crystal & space group & theory & remark & direction-averaged hole mass m$_{h}$ (harmonic mean) [m₀] \\
\hline
BN & P-6m2 & rev-vdW-DF2 & doubtful & 0.920 \\